Simulation summary

formula	symmetry	functional	volume [Å³ per atom]
Sc$_2$N	#166	DFT (r2SCAN)	16.0
MgRu2Ir3	P-6m2	DFT (r2SCAN)	14.2